Relaxed structures from a DFT study of an SnS-type monolayer of SnSe; at +2% strain along the zigzag axis with the other axis held

They can include metastable forms, forms that only their symmetry keeps from distorting, and reference structures, such as a clean host or a free molecule. Many lattices were held, and may come from another functional.

A free-standing sheet (2 Se and 2 Sn atoms), relaxed in r2SCAN+rVV10:
4
Lattice="4.4813 0 0 0 4.2593 0 0 0 17" pbc="T T F"
Se 1.169 0 6.807
Sn 2.669 2.13 7.717
Sn 4.459 0 9.283
Se 1.478 2.13 10.193

A free-standing sheet (2 Se and 2 Sn atoms), relaxed in r2SCAN:
4
Lattice="4.6086 0 0 0 4.2412 0 0 0 17" pbc="T T F"
Se 1.229 0 6.811
Sn 2.728 2.121 7.749
Sn 4.603 0 9.251
Se 1.494 2.121 10.189

A free-standing sheet (2 Se and 2 Sn atoms), relaxed in PBEsol:
4
Lattice="4.2364 0 0 0 4.322 0 0 0 17" pbc="T T F"
Se 1.023 0 6.819
Sn 2.557 2.161 7.624
Sn 4.182 0 9.376
Se 1.48 2.161 10.181

A free-standing sheet (2 Se and 2 Sn atoms), relaxed in LDA:
4
Lattice="4.1974 0 0 0 4.2821 0 0 0 17" pbc="T T F"
Se 1.001 0 6.842
Sn 2.547 2.141 7.613
Sn 4.13 0 9.387
Se 1.479 2.141 10.158
